Computed values

| Crystal | Space group | experimental value | Theory | Enthalpy of formation [eV per atom] |
|---|---|---|---|---|
| Co1 Fe1 Mn2 | P4/mmm | - | SevenNet-0 (machine-learned potential) | 0.01 |
| Co1 Si1 | Fm-3m | Co1 Si1 (P213): formation enthalpy -100 kJ/mol, or -0.52 eV/atom (298 K) | GGA-PBEsol | 0.02 |